Task: estimate the ωB97M-V/C-PCM//B3LYP-D4 result for the Si-H cleavage reaction between the HF2⁻ anion and SiGe in aqueous media (cluster model: Si(GeH3)(SiH3)2-H) (associative alternative to the lowest reaction path identified, at 1 M etchant with 3 more explicit waters) (remark: this method missed its lab check).
Answer: free energy of activation ΔG_act (25 °C, max. rise from reactants or any prior minimum) 117.3 kJ/mol

Q: What does ωB97M-V/C-PCM//B3LYP-D4 give for the cleavage of the Si-N bond in Si(OH)3-N(SiH3)2 (Si3N4 cluster model) by aqueous F⁻ in the presence of NH4⁺ (associative mechanism, 3 additional explicit waters, preformed etchant complex at 1 mol/L) (remark: this method missed its lab check; ωB97M-V's Si-N barriers are far below those from measured etch rates)?
A: The free energy of activation ΔG_act (25 °C, max. rise from reactants or any prior minimum) is 53.8 kJ/mol and the log10(k_Eyring/s⁻¹) per bond at 25 °C with 1 mol/L pre-associated etchant is 3.4.

Task: estimate the ωB97M-V/SMD//B3LYP-D4 result for H3O⁺-mediated Si–O bond hydrolysis in SiF3–OSi(OH)2F (SiO2 cluster model) in aqueous solution (extra explicit waters: 3, etchant: 1 M, mechanism: associative) (remark: this method missed its lab check; probably too high, as the hydronium must stay beside the bond).
Answer: free energy of activation ΔG_act (25 °C, max. rise from reactants or any prior minimum) 67.1 kJ/mol, log10 of the Eyring rate constant per bond (s⁻¹) at 25 °C and 1 M etchant 1.0 and log10 of the dilute-limit bimolecular TST rate constant per bond in M⁻¹ s⁻¹ at 25 °C 1.0

Q: What does LC-ωPBE-D3(BJ)/SMD//B3LYP-D4 give for the oxidation of the Si–Ge bond in the SiGe cluster model Si(GeH3)(OH)2-GeH3 by HO2⁻ in water (stepwise oxidative pathway, 1 M etchant, 3 added explicit waters) (remark: this method missed its lab check; ωB97M-V's barriers for Ge and SiGe are far above those from measured etch rates)?
A: The free energy of activation ΔG_act (25 °C, max. rise from reactants or any prior minimum) is 53.9 kJ/mol and the log10 of the Eyring rate constant per bond (s⁻¹) at 25 °C and 1 M etchant is 3.4.

Q: What does PBE0-D3(BJ)/SMD//B3LYP-D4 give for the aqueous cleavage of the B-N bond of B(OH)2-NHB(NH2)2 (a cluster model of boron nitride) by HF with H3O⁺ (3 more waters included explicitly, 1 mol dm⁻³ etchant with its components already associated, proceeds associatively, not by the lowest path found) (remark: this method missed its lab check)?
A: The free energy of activation ΔG_act (25 °C, max. rise from reactants or any prior minimum) is 55.8 kJ/mol.

Task: estimate the r2SCAN-D4/SMD//B3LYP-D4 result for the aqueous cleavage of the Si-H bond of Si(OSiH3)3-H (a cluster model of silicon's native oxide) by water (helped by HF) (3 further explicit waters, etchant at 1 mol/L, an alternative to the lowest path found, associative path) (remark: this method missed its lab check).
Answer: free energy of activation ΔG_act (25 °C, max. rise from reactants or any prior minimum) 107.9 kJ/mol

Q: What does PBE0-D3(BJ)/SMD//B3LYP-D4 give for the neutral hydrolysis of the Si-N bond in the silicon oxynitride cluster model Si(OSiH3)2(NH2)-NHSiH3 in water (pure water, 3 explicit water molecules added, via the associative pathway) (remark: this method missed its lab check; ωB97M-V's Si-N barriers are far below those from measured etch rates)?
A: The free energy of activation ΔG_act (25 °C, max. rise from reactants or any prior minimum) is 77.4 kJ/mol and the log10(k_Eyring/s⁻¹) per bond at 25 °C in pure water is -0.8.

Q: What does PBE0-D3(BJ)/SMD//B3LYP-D4 give for the aqueous cleavage of the Ge-O bond of Ge(OH)3-OH by F⁻ (3 further explicit waters, etchant at 1 mol/L, associative path) (remark: this method missed its lab check)?
A: The free energy of activation ΔG_act (25 °C, max. rise from reactants or any prior minimum) is 66.6 kJ/mol and the log10 of the Eyring rate constant per bond (s⁻¹) at 25 °C and 1 M etchant is 1.1.

Q: What does r2SCAN-D4/SMD//B3LYP-D4 give for the oxidative reaction of H2O2 with the Si–H bond of the silicon model cluster Si(SiH3)3–H in aqueous medium (stepwise oxidative pathway, 1 M etchant, 3 added explicit waters) (remark: this method missed its lab check)?
A: The free energy of activation ΔG_act (25 °C, max. rise from reactants or any prior minimum) is 112.8 kJ/mol and the log10 of the Eyring rate constant per bond (s⁻¹) at 25 °C and 1 M etchant is -7.0.

Task: estimate the ωB97M-V/C-PCM//B3LYP-D4 result for neutral Si–N hydrolysis of Si(NH2)F2-NH2 (Si3N4 cluster model) in water (pure water, 3 explicit water molecules added, via the associative pathway) (remark: this method missed its lab check; ωB97M-V's Si-N barriers are far below those from measured etch rates).
Answer: free energy of activation ΔG_act (25 °C, max. rise from reactants or any prior minimum) 48.1 kJ/mol and log10(k_Eyring/s⁻¹) per bond at 25 °C in pure water 4.4

Q: What does r2SCAN-D4/SMD//B3LYP-D4 give for Si–Si bond cleavage by aqueous F⁻ at the (100)-like SiF2-Si edge site of the H-terminated Si10 cage cluster (extra explicit waters: 3, etchant: 1 M, mechanism: associative) (remark: this method missed its lab check)?
A: The free energy of activation ΔG_act (25 °C, max. rise from reactants or any prior minimum) is 44.6 kJ/mol and the log10 of the Eyring rate constant per bond (s⁻¹) at 25 °C and 1 M etchant is 5.0.

Q: What does ωB97M-V/C-PCM//B3LYP-D4 give for the aqueous cleavage of the Si-O bond of SiH2(OH)-OSiH3 (a cluster model of hydrogen silsesquioxane) by acid hydrolysis with H3O⁺ (extra explicit waters: 3, etchant: 1 M, mechanism: associative) (remark: this method missed its lab check; probably too high, as the hydronium must stay beside the bond)?
A: The free energy of activation ΔG_act (25 °C, max. rise from reactants or any prior minimum) is 77.6 kJ/mol and the log10 of the Eyring rate constant per bond (s⁻¹) at 25 °C and 1 M etchant is -0.8.

Q: What does ωB97M-V/SMD//B3LYP-D4 give for the wet-etch step in which HBr in water breaks the In-As bond of the InAs cluster model In(OH)2(H2O)-AsH2 (explicit solvation by 3 extra waters, 1 molar etchant in preassociated form, bond from metal to entering group formed first) (remark: this method missed its lab check; the metal has fewer neighbors than in many solids, so may react far more easily than its film; the metal may hold too few waters; ωB97M-V's barriers on metals are below measured ones)?
A: The free energy of activation ΔG_act (25 °C, max. rise from reactants or any prior minimum) is 102.7 kJ/mol and the log10(k_Eyring/s⁻¹) per bond at 25 °C with 1 mol/L pre-associated etchant is -5.2.

Task: estimate the DLPNO-CCSD(T)/CBS//B3LYP-D4 plus ωB97M-V/SMD solvation result for Si-N bond scission by aqueous HF in Si(NH2)2(OH)-NHSiH3 (a model cluster for Si3N4) (extra explicit waters: 3, etchant: 1 M, mechanism: associative) (remark: this method missed its lab check; probably overstates the barrier, as another protonated group would leave first; ωB97M-V's Si-N barriers are far below those from measured etch rates).
Answer: free energy of activation ΔG_act (25 °C, max. rise from reactants or any prior minimum) 56.9 kJ/mol and log10 of the Eyring rate constant per bond (s⁻¹) at 25 °C and 1 M etchant 2.8

Q: What does DLPNO-CCSD(T)/CBS//B3LYP-D4 plus ωB97M-V/SMD solvation give for H3O⁺-promoted acid hydrolysis of the Si–N bond at the Si(OH)2-NH unit of the silicon nitride model ring Si(OH)2NH(SiH2NH) in water (associative alternative to the lowest reaction path identified, at 1 M etchant with 3 more explicit waters) (remark: this method missed its lab check; the vibrations don't confirm a saddle; ωB97M-V's Si-N barriers are far below those from measured etch rates)?
A: The free energy of activation ΔG_act (25 °C, max. rise from reactants or any prior minimum) is 11.2 kJ/mol.

Task: estimate the r2SCAN-D4/SMD//B3LYP-D4 result for the aqueous cleavage of the Ge-H bond of GeH(GeH3)2-H (a cluster model of germanium) by F⁻ (1 further explicit water, etchant at 1 mol/L, direct path with no adduct) (remark: this method missed its lab check; with so few waters the separated reactants lie too high, so the etchant seems too reactive; ωB97M-V's barriers for Ge and SiGe are far above those from measured etch rates).
Answer: free energy of activation ΔG_act (25 °C, max. rise from reactants or any prior minimum) 135.8 kJ/mol and log10 of the Eyring rate constant per bond (s⁻¹) at 25 °C and 1 M etchant -11.0

Q: What does r2SCAN-D4/SMD//B3LYP-D4 give for Si–N bond cleavage by F⁻ in the silicon nitride cluster model Si(NH2)2F-NHSiH3 in aqueous solution (4 additional explicit water molecules, 1 M etchant, associative mechanism, second alternative to the lowest pathway found) (remark: this method missed its lab check; ωB97M-V's Si-N barriers are far below those from measured etch rates)?
A: The free energy of activation ΔG_act (25 °C, max. rise from reactants or any prior minimum) is 73.1 kJ/mol.

Q: What does LC-ωPBE-D3(BJ)/SMD//B3LYP-D4 give for the wet-etch step in which aqueous F⁻ breaks the Hf-N bond of Hf(OH)3-NHHf(OH)3 (a surface cluster model of surface-oxidized hafnium nitride) (explicit solvation by 3 further H2O, 1 mol dm⁻³ etchant, mechanism in which the metal first coordinates the new ligand) (remark: this method missed its lab check; the metal has fewer neighbors than in many solids, so may react far more easily than its film; the metal may hold too few waters; ωB97M-V's barriers on metals are below measured ones; forms with a further bridge, which can be much lower, were left out)?
A: The free energy of activation ΔG_act (25 °C, max. rise from reactants or any prior minimum) is 89.8 kJ/mol and the log10 of the Eyring rate constant per bond (s⁻¹) at 25 °C and 1 M etchant is -2.9.

Q: What does ωB97M-V/C-PCM//B3LYP-D4 give for the aqueous cleavage of the Si-C bond of SiF-CH2 at a corner of the cage Si4(CH2)6, whose other corners bear H (a cluster model of SiC) by acid hydrolysis with H3O⁺ (microsolvated by 3 additional H2O, c(etchant) = 1 mol/L, direct path without an adduct) (remark: this method missed its lab check; probably too high, as the hydronium must stay beside the bond)?
A: The free energy of activation ΔG_act (25 °C, max. rise from reactants or any prior minimum) is 177.3 kJ/mol and the log10 of the Eyring rate constant per bond (s⁻¹) at 25 °C and 1 M etchant is -18.3.

Task: estimate the ωB97M-V/SMD//B3LYP-D4 result for the Si-O bond-breaking step in wet etching of low-k SiCOH (modeled by the Si(CH3)(OH)2-OSi(OH)3 cluster) by H3PO4 in water (3 additional explicit water molecules, 1 M etchant, direct pathway without an adduct, not the lowest path found) (remark: this method missed its lab check).
Answer: free energy of activation ΔG_act (25 °C, max. rise from reactants or any prior minimum) 86.3 kJ/mol

Task: estimate the PBE0-D3(BJ)/SMD//B3LYP-D4 result for aqueous Ge–H oxidation of Ge, modeled by the cluster GeH(GeH3)2-H, with HO2⁻ as the oxidizing agent (single-step oxidation in 1 M etchant, 4 extra water molecules treated explicitly) (remark: this method missed its lab check; B3LYP-D4 and ωB97M-V disagree, so the saddle may be misplaced; ωB97M-V's barriers for Ge and SiGe are far above those from measured etch rates).
Answer: free energy of activation ΔG_act (25 °C, max. rise from reactants or any prior minimum) 104.5 kJ/mol and log10 of the Eyring rate constant per bond (s⁻¹) at 25 °C and 1 M etchant -5.5

Q: What does LC-ωPBE-D3(BJ)/SMD//B3LYP-D4 give for hydrolysis of the Zr–O bond in the ZrO2 cluster model ZrF3-OZr(OH)3 by H2O in aqueous solution (pure-water hydrolysis, 3 explicit water molecules added) (remark: this method missed its lab check; the metal has fewer neighbors than in many solids, so may react far more easily than its film; the metal may hold too few waters; ωB97M-V's barriers on metals are below measured ones; forms with a further bridge, which can be much lower, were left out)?
A: The free energy of activation ΔG_act (25 °C, max. rise from reactants or any prior minimum) is 47.7 kJ/mol and the log10(k_Eyring/s⁻¹) per bond at 25 °C in pure water is 4.4.

Task: estimate the LC-ωPBE-D3(BJ)/SMD//B3LYP-D4 result for the aqueous oxidation of the Si-H bond of SiH(GeH3)F-H (a cluster model of SiGe) by peracetic acid (3 further explicit waters, etchant at 1 mol/L, multistep oxidation) (remark: this method missed its lab check).
Answer: free energy of activation ΔG_act (25 °C, max. rise from reactants or any prior minimum) 104.6 kJ/mol and log10 of the Eyring rate constant per bond (s⁻¹) at 25 °C and 1 M etchant -5.5

Task: estimate the PBE0-D3(BJ)/SMD//B3LYP-D4 result for the aqueous oxidation of the Si-Si bond of Si(OH)-Si at a corner of a ten-atom cage cut from silicon and capped with H, as on a (111) face (a cluster model of silicon) by H2O2 (3 further explicit waters, etchant at 1 mol/L, multistep oxidation) (remark: this method missed its lab check).
Answer: free energy of activation ΔG_act (25 °C, max. rise from reactants or any prior minimum) 88.4 kJ/mol and log10 of the Eyring rate constant per bond (s⁻¹) at 25 °C and 1 M etchant -2.7

Q: What does LC-ωPBE-D3(BJ)/SMD//B3LYP-D4 give for the Si–Si oxidation reaction between the HO2⁻ anion and the SiF3–Si(SiH3)3 molecular cluster model of silicon in water (stepwise oxidative pathway, 1 M etchant, 3 added explicit waters) (remark: this method missed its lab check)?
A: The free energy of activation ΔG_act (25 °C, max. rise from reactants or any prior minimum) is 53.1 kJ/mol and the log10 of the Eyring rate constant per bond (s⁻¹) at 25 °C and 1 M etchant is 3.5.

Task: estimate the PBE0-D3(BJ)/SMD//B3LYP-D4 result for hydrolysis of the Ge–Si bond in the SiGe cluster model GeH(SiH3)(OH)-SiH3 by H2O in aqueous solution (pure water, 3 explicit water molecules added, direct adduct-free alternative to the lowest pathway identified) (remark: this method missed its lab check; rough, as a constrained structure stands in for a saddle; ωB97M-V's barriers for Ge and SiGe are far above those from measured etch rates).
Answer: free energy of activation ΔG_act (25 °C, max. rise from reactants or any prior minimum) 163.3 kJ/mol

Task: estimate the PBE0-D3(BJ)/SMD//B3LYP-D4 result for Si-C bond scission in Si(OSiH3)3-CH3 (low-k SiCOH cluster model) by aqueous OH⁻ in the presence of N(CH3)4⁺ (associative mechanism, 3 additional explicit waters, preformed etchant complex at 1 mol/L) (remark: this method missed its lab check).
Answer: free energy of activation ΔG_act (25 °C, max. rise from reactants or any prior minimum) 132.9 kJ/mol and log10(k_Eyring/s⁻¹) per bond at 25 °C with 1 mol/L pre-associated etchant -10.5

Q: What does ωB97M-V/C-PCM//B3LYP-D4 give for Si–N bond cleavage in SiF3-N(SiH3)2 (a silicon nitride cluster model) by OH⁻ with N(CH3)4⁺ in aqueous solution (3 more waters included explicitly, 1 mol dm⁻³ etchant with its components already associated, proceeds associatively, not by the lowest path found) (remark: this method missed its lab check; rough, as a constrained structure stands in for a saddle; ωB97M-V's Si-N barriers are far below those from measured etch rates)?
A: The free energy of activation ΔG_act (25 °C, max. rise from reactants or any prior minimum) is 90.5 kJ/mol.

Q: What does ωB97M-V/C-PCM//B3LYP-D4 give for H3O⁺-mediated Si–O bond hydrolysis in Si(OSiH3)2(OCH3)–OSiH3 (SiO2 cluster model) in aqueous solution (associative alternative to the lowest reaction path identified, at 1 M etchant with 3 more explicit waters) (remark: this method missed its lab check; probably too high, as the hydronium must stay beside the bond)?
A: The free energy of activation ΔG_act (25 °C, max. rise from reactants or any prior minimum) is 99.1 kJ/mol.

Task: estimate the ωB97M-V/SMD//B3LYP-D4 result for the wet-etch step in which HBr in water breaks the Al-O bond of the Al2O3 cluster model Al(OH)2(H2O)-OAl(OH)2(H2O) (direct mechanism with no adduct intermediate, 3 additional explicit waters, preformed etchant complex at 1 mol/L) (remark: this method missed its lab check; the metal has fewer neighbors than in many solids, so may react far more easily than its film; the metal may hold too few waters; ωB97M-V's barriers on metals are below measured ones; forms with a further bridge, which can be much lower, were left out).
Answer: free energy of activation ΔG_act (25 °C, max. rise from reactants or any prior minimum) 49.6 kJ/mol and log10(k_Eyring/s⁻¹) per bond at 25 °C with 1 mol/L pre-associated etchant 4.1

Q: What does LC-ωPBE-D3(BJ)/SMD//B3LYP-D4 give for the aqueous cleavage of the Si-N bond of Si(OSi(OH)3)(OH)2-NHSiH3 (a cluster model of nitride with silica on it) by acid hydrolysis with H3O⁺ (3 further explicit waters, etchant at 1 mol/L, associative path) (remark: this method missed its lab check; ωB97M-V's Si-N barriers are far below those from measured etch rates)?
A: The free energy of activation ΔG_act (25 °C, max. rise from reactants or any prior minimum) is 45.9 kJ/mol and the log10 of the Eyring rate constant per bond (s⁻¹) at 25 °C and 1 M etchant is 4.8.

Q: What does DLPNO-CCSD(T)/CBS//B3LYP-D4 plus ωB97M-V/SMD solvation give for acidic Si–C hydrolysis (cluster: SiF3-CH3, model for: low-k SiCOH, etchant: aq. H3O⁺) (extra explicit waters: 2, etchant: 1 M, mechanism: associative) (remark: this method missed its lab check; probably too high, as the hydronium must stay beside the bond)?
A: The free energy of activation ΔG_act (25 °C, max. rise from reactants or any prior minimum) is 198.8 kJ/mol and the log10 of the Eyring rate constant per bond (s⁻¹) at 25 °C and 1 M etchant is -22.0.